{"compound": "neutral Si atom interacting with a neutral Tc atom in vacuum", "system": "lowest state found, referenced to the free atoms", "method": "scalar-relativistic Hartree-Fock", "remark": "not checked against measurements", "potential energy of interaction with the atoms 0.2 Å apart [eV]": 10942.3, "potential energy of interaction with the atoms 0.25 Å apart [eV]": 6702.7, "potential energy of interaction with the atoms 0.3 Å apart [eV]": 4387.7, "potential energy of interaction with the atoms 0.35 Å apart [eV]": 3045.3, "potential energy of interaction with the atoms 0.4 Å apart [eV]": 2194.3, "potential energy of interaction with the atoms 0.45 Å apart [eV]": 1576.1}
{"compound": "AlAs", "space_group": "F-43m", "system": "extrinsic stacking fault on (111)", "method": "HSE06 on r2SCAN geometries", "remark": "not checked against measurements", "fault energy per unit area [mJ/m²]": 21.1}
{"compound": "reaction Ir(C2H4)2(acac)(g) + 47/2 H2O2(g) → Ir(s) + 9 CO2(g) + 31 H2O(g)", "system": "acac: acetylacetonate", "method": "optB88-vdW//rev-vdW-DF2", "remark": "this method missed its lab check, putting depositions too far uphill", "E_elec(products) − E_elec(reactants) [eV]": -73.19, "Gibbs free energy of reaction at 200 °C and 1 bar partial pressure of each gas [eV]": -83.71, "Gibbs free energy of reaction at 300 °C and 1 bar partial pressure of each gas [eV]": -85.78, "Gibbs free energy of reaction at 400 °C and 1 bar partial pressure of each gas [eV]": -87.80}
{"compound": "pristine Cu(111)", "system": "MoOCl4 adsorbed, slab cell with a surface area of 0.88 nm²", "method": "optB88-vdW//r2SCAN+rVV10", "remark": "not checked against measurements", "E_ads of the molecule (negative = bound) [eV]": -2.25}
{"compound": "layered hexagonal GaN doped with 4.17 cat% B, held flat", "system": "zero stress, one Ga46B2N48 special quasirandom structure (SQS)", "method": "HSE06 on r2SCAN+rVV10 geometries", "remark": "this method missed its lab check", "calculated band gap E_g (counting any defect levels) [eV]": 3.0}
{"compound": "single Cu adatom on Mo(110) with Co in a quarter of its top layer", "method": "transition-state theory on PBEsol", "remark": "not checked against measurements; the added element's arrangement is assumed; the prefactor is assumed, and may be tenfold off", "surface exchange rate per path for the adatom at 25 °C [s⁻¹]": 4.2e-08, "surface exchange rate per path for the adatom at 100 °C [s⁻¹]": 0.00041, "surface exchange rate per path for the adatom at 250 °C [s⁻¹]": 14, "surface exchange rate per path for the adatom at 400 °C [s⁻¹]": 4600}
{"compound": "extra K atom in amorphous SiO2 with one OH group per six Si", "system": "charge +1 e, most stable site in each amorphous cell, cell-averaged", "method": "DFT (r2SCAN)", "remark": "this method missed its lab check; the glass is a bond-switching model", "first-neighbour distance of the K atom [Å]": 2.69}
{"compound": "TaC", "space_group": "Fm-3m", "system": "F migration by the interstitial mechanism, at rest F takes a site of C and pushes that atom out, under 1 bar of F2, as if the solution stayed dilute and no compound formed", "method": "r2SCAN+rVV10 + harmonic transition-state theory on rescaled r2SCAN geometries and vibrations", "remark": "not checked against measurements; one saddle of the network is mostly a move of host atoms, with an assumed prefactor", "log10 P (permeability in atoms/m/s, T = 100 °C)": -33.3, "log10 P (permeability in atoms/m/s, T = 400 °C)": -10.5, "log10 P (permeability in atoms/m/s, T = 800 °C)": 0.1}
{"compound": "the bcc Mo(110) / 7 atomic planes of Ta-terminated rock-salt TaN(111) / fcc Cu(111) junction", "system": "listed from the bottom up, matched at 10:9:12 surface cells, strained by up to 3.8%, each crystal's close-packed rows turned from the last one's by 0° then 29°", "method": "PBEsol + Landauer transport", "remark": "the same calculation in r2SCAN missed its lab check on sharp joins of pure metals; an idealized interface; a lower structure may exist", "resistance-area product [fΩ m²]": 2.81, "mean electron reflection probability for incidence from the lower Mo [%]": 77.3, "mean probability of electron backscattering into the upper Cu for incidence from that side [%]": 75.5, "Landauer conductance divided by cross-sectional area [×10¹⁵ S/m²]": 0.2721}
{"compound": "InGaZnO4", "space_group": "No. 10", "system": "O–Al defect pair (O_i–Al_Ga), Ga and Zn ordered in rows, charge -2, atom: Ga with 5 O at 1.87 to 1.97 Å, 1.9 Å from the defect", "method": "r2SCAN ΔSCF", "remark": "such values missed their lab check, which had only other elements", "Ga 2p binding energy shift with respect to the pristine bulk [eV]": -1.06, "initial-state component of the gallium 2p XPS chemical shift, referenced to the defect-free host [eV]": -1.04, "final-state relaxation contribution to the Ga 2p BE shift from the perfect-lattice value [eV]": -0.02}
{"compound": "180° domain wall on the (010) plane of Pca2_1 Hf0.875Zr0.125O2", "system": "tetragonal distortion of equal sign in both domains, polar layers at the same height, 1 random configuration, cell size 216 sites", "method": "HSE06 on r2SCAN+rVV10 geometries", "remark": "not checked against measurements", "domain wall energy [mJ/m²]": 350, "mean barrier for the wall to move one step, held flat (with oxygen staying in its cation tetrahedron) [mJ/m²]": 68}
{"compound": "HF2⁻ attack on the germanium model cluster GeH(GeH3)2-H in water with cleavage of the Ge–H bond", "system": "6 additional explicit water molecules, 1 M etchant, direct pathway without adduct formation", "method": "ωB97M-V/SMD//B3LYP-D4", "remark": "this method missed its lab check", "Gibbs free energy of association of the separated reactants into the reactant complex at 25 °C [kJ/mol]": 31.5, "ΔG_TS relative to the free reactants at 25 °C (Ge–F formed, Ge–H broken, H transferred) [kJ/mol]": 135.9, "G(product complex) − G(separated reactants) at 25 °C [kJ/mol]": 21.4}
{"compound": "RuAl", "space_group": "Pm-3m", "system": "free-standing 0.48 nm diameter [100] nanowire, 4 atoms per repeat, as Al2Ru2", "method": "RPBE on rescaled r2SCAN geometries", "remark": "this method missed its lab check on elements' work functions", "work function [eV]": 3.87}
{"compound": "heavily Sn-doped 4H-SiC (P6_3mc) with 6.25% substitution on the Si sublattice (3.0×10²¹ cm⁻³)", "system": "periodically repeated neutral dopants, h site coordinated by 4 C, r2SCAN lattice constants of the pristine host, site symmetry 3m, no SOC", "method": "HSE06 on r2SCAN geometries", "remark": "not checked against measurements; another form is close in energy, and other methods may prefer it", "dopant-induced energy shift of the lowest-lying state split from the valence-band edge [eV]": -0.455, "VBM spectral weight (lowest split component) [%]": 19, "doping shift ΔE_v of the second-lowest-energy component of the split VB edge [eV]": 0.142, "weight of the second-lowest split VBM level in the spectral function [%]": 75}
{"compound": "gas-phase reaction Hf(CH3O)3Cp + cyclo[NHSiH2NHSiH2] → Hf(NHSiH2NHSiH2(cyclo[CHCHCHCHCH]))(CH3O)3", "system": "second reactant: a molecular model of a silazane ring of two Si; surface modeled: silicon nitride", "method": "PBE0-D3(BJ)//ωB97X-D3(BJ)", "remark": "not checked against measurements; the new group bends back onto the metal, which a surface may not allow; a structure keeps a stray imaginary mode", "298 K reaction enthalpy [kJ/mol]": -27.5}
{"compound": "amorphous In-Ga-Zn-O (In:Ga:Zn = 1:3:2)", "system": "O atom (neighbours Ga at 1.83 Å (which has 4 O), Ga at 1.87 Å (4 O), Zn at 2.02 Å (4 O); 1.45 Å from the defect) at an O vacancy (charge +1; the missing O was bonded to 2 Ga and 1 Zn; nearest metals Ga at 1.6 Å, Zn at 1.9 Å, Ga at 2.5 Å, Ga at 3.0 Å and In at 3.5 Å)", "method": "HSE06 on r2SCAN geometries", "remark": "not checked against measurements; a learned potential made the glass; it may ionize in a larger cell; this form is never the stable one in HSE06", "isotropic component of the ¹⁷O hyperfine tensor [MHz]": -116, "smallest-magnitude principal value of the ¹⁷O hyperfine tensor [MHz]": -108, "¹⁷O hyperfine principal value (intermediate in magnitude) [MHz]": -108, "largest-magnitude principal component of the oxygen-17 hyperfine interaction [MHz]": -132}
{"compound": "bare Ru(0001) surface", "system": "surface Ru atom (bonded to 9 Ru, and to Cl and Si of the adsorbate; level with the adsorbate-free surface's top heavy atom) beside reacted SiHCl3 (split into Cl2Si (on Ru), H (on Ru) and Cl (on Ru)), 0.99 nm⁻² coverage", "method": "r2SCAN on r2SCAN+rVV10 geometries", "remark": "other products may be lower", "Bader effective charge of ruthenium in the ground state [e]": 0.10, "Q_Bader of Ru (final state, incl. core-hole charge) [e]": -0.18}
{"compound": "antipolar orthorhombic (Pbca) Hf0.5Zr0.5O2 with Y on 6.25% of the cation sites and compensating vacancies on 1.56% of the O sites", "system": "clamped to the polar phase's (001) plane at 0% biaxial strain, in its own lowest orientation, one quasi-random Hf15Zr15Y2O63 cell", "method": "DFT (PBEsol)", "remark": "not checked against measurements", "calculated band gap E_g (counting any defect levels) [eV]": 3.5}
{"compound": "amorphous In-Zn oxide (In:Zn = 1:2)", "system": "O atom (bonded to 3 In and 1 Zn; 3.84 Å from the defect) at interstitial H (charge +1; as a hydroxyl; nearest metals Zn at 2.5 Å, Zn at 2.6 Å, In at 2.6 Å, In at 2.6 Å and Zn at 2.8 Å)", "method": "HSE06 on r2SCAN geometries", "remark": "such values missed their lab check; a learned potential made the glass", "C_Q (e²qQ/h) of ¹⁷O [MHz]": 2.77}
{"compound": "aqueous cleavage of the P-O bond of [PH(O)2-OCH2CH3]⁻ by OH⁻", "system": "with 3 extra explicit water molecules and 1 M etchant, via an associative route", "method": "LC-ωPBE-D3(BJ)/SMD//B3LYP-D4", "remark": "this method missed its lab check; continuum solvation is poor at so high a charge", "largest free energy barrier at 25 °C measured from the reactants or any preceding minimum [kJ/mol]": 125.5, "log10 of the Eyring rate constant per bond (s⁻¹) at 25 °C and 1 M etchant": -9.2}
{"compound": "substitutional Ti at the Co site 0.7 Å below the Si-terminated CoSi2(111) surface", "method": "RPBE on rescaled rev-vdW-DF2 geometries", "remark": "the same calculation in rev-vdW-DF2 missed its lab check on pure metals; the thin clean slab is slightly more stable with its upper planes slid; reference state: metastable, as the impurity lies lower away from the site", "E_segr from a like site at 3.8 Å depth to this site (negative if exothermic) [eV]": -0.64}
{"compound": "adsorbed BH on the (211) surface of rhodium", "system": "lateral cell area: 1.07 nm²", "method": "rev-vdW-DF2", "average formation energy per adsorbate at a coverage of 0.9 nm⁻², relative to gas-phase BH3 and H2 [eV]": -2.41, "average formation energy per adsorbate at a coverage of 3.7 nm⁻², relative to gas-phase BH3 and H2 [eV]": -2.30, "average formation energy per adsorbate at a coverage of 5.6 nm⁻², relative to gas-phase BH3 and H2 [eV]": -2.25, "average formation energy per adsorbate at a coverage of 11.2 nm⁻², relative to gas-phase BH3 and H2 [eV]": -2.04, "average formation energy per adsorbate at a coverage of 16.9 nm⁻², relative to gas-phase BH3 and H2 [eV]": -1.87, "average formation energy per adsorbate at a coverage of 18.7 nm⁻², relative to gas-phase BH3 and H2 [eV]": -1.79}
{"compound": "Al(C2H5)2Cp adsorbed on Al-terminated γ-TiAl(110)", "method": "r2SCAN+rVV10//rev-vdW-DF2", "remark": "the same calculation in rev-vdW-DF2 missed its lab check on binding energies; some starts fell apart, so it may be short-lived; the slab's lower magnetic state isn't used", "harmonic Gibbs free energy of adsorption at 10 Pa and 200 °C [eV]": 0.19, "harmonic Gibbs free energy of adsorption at 10 Pa and 300 °C [eV]": 0.50, "harmonic Gibbs free energy of adsorption at 10 Pa and 400 °C [eV]": 0.80}
{"compound": "amorphous In-Ga-Zn oxide (In:Ga:Zn = 1:3:6)", "system": "O atom (neighbours Ga at 1.78 Å (which has 4 O), Zn at 1.91 Å (4 O), In at 2.08 Å (6 O)), defect-free, quenched sample 2, 1 eV broadening, energy scale calibrated to ZnO's measured peak", "method": "r2SCAN with half a core hole", "remark": "such values missed their lab check; a learned potential made the glass", "O K-edge absorption onset at a cross section of 0.25 Mb [eV]": 531.97, "center of mass of the O K-edge XAS spectrum between 528 and 548 eV [eV]": 539.02, "O K-edge XAS peak position (1st of 2 peaks) [eV]": 537.0, "energy position of oxygen K-edge XANES peak 2 of 2 [eV]": 540.8}